Simulation summary

The (11-1) face of CuC<sub>2</sub>NH<sub>2</sub>Br [P-1, No. 2] (Cu-terminated, with NH beneath) was studied in r²SCAN+rVV10, where its outer atoms move out from slab middle (Cu) equals -0.70 Å.

The (103) face of LaNi<sub>2</sub>Al<sub>5</sub> [Immm, No. 71] (Ni-terminated, with LaAl<sub>5</sub> beneath) was studied in r2SCAN, where its outer atoms move out from slab middle (Ni) equals -0.45 Å.

N on Se's site in Sr5SeS4 [C2/m] (in the growth that favours it most) was studied in r²SCAN+rVV10 with HSE06 band edges, where its formation energy with Fermi level in mid gap equals 1.43 eV.

Within r²SCAN with HSE06 band edges, Si<sub>i</sub> in spurrite Ca<sub>5</sub>Si<sub>2</sub>O<sub>8</sub>(CO<sub>3</sub>) (remark: further charges may be stable) is found to have a zero phonon line (hole capture at charge 0) of 3.63 eV, a relaxation energy (hole capture at charge 0) of 1.77 eV, an emission peak if radiative (hole capture at charge 0) of 1.86 eV and an emission width at 300 K (hole capture at charge 0) of 0.86 eV.

Within HSE06, O<sub>i</sub> in Ba<sub>2</sub>Zr<sub>7</sub>O<sub>16</sub> [R-3, No. 148] is found to have a transition level above valence band (+2/0) of 1.14 eV, a transition level below conduction band (+2/0) of 4.28 eV, a transition level above valence band (0/-2) of 2.32 eV and a transition level below conduction band (0/-2) of 3.10 eV.

Within r²SCAN with HSE06 band edges, P<sub>C</sub> in antifluorite dimagnesium carbide is found to have a transition level above valence band (+1/0) of 1.38 eV and a transition level below conduction band (+1/0) of 0.02 eV.

Within r2SCAN, the Al<sub>Ge</sub>–N<sub>O</sub> pair in rutile germania is found to have a transition level above valence band (-1/-2) of 2.19 eV.

Within HSE06, the Ag<sub>Cd</sub>–As<sub>Te</sub> pair in cadmium telluride is found to have a binding energy (positive if they attract) (Ag_Cd(0) + As_Te(-1) → Ag_Cd–As_Te(-1)) of 0.27 eV and a binding energy (positive if they attract) (Ag_Cd(-1) + As_Te(-1) → Ag_Cd–As_Te(-2)) of -0.56 eV.

The (101) face of Ag<sub>2</sub>InGaS<sub>4</sub> [I-4, No. 82] (S-terminated, with In beneath, from the bulk band edges) was studied in HSE06, where its electron affinity equals 4.65 eV.

Within HSE06, the (100) surface of Ba2NdRuO6 [C2/m] (ending in 2 O over NdRu, from the bulk band edges) (remark: 4f levels left out) is found to have an ionization energy of 5.48 eV.

Si in dilute solid solution in L12 NiPt<sub>3</sub> [Pm-3m, No. 221] was studied in r2SCAN (remark: it replaces Pt), where its heat of solution at saturation equals 0.91 eV and its change of volume equals -3.3 Å³ per solute atom.

Within DD-RSH-CAM, Zr<sub>Sc</sub> in Sr<sub>3</sub>ScP<sub>3</sub> [P2<sub>1</sub>/c, No. 14] is found to have a transition level above valence band (+1/0) of 1.89 eV, a transition level below conduction band (+1/0) of 0.79 eV, a transition level above valence band (0/-1) of 2.64 eV and a transition level below conduction band (0/-1) of 0.04 eV.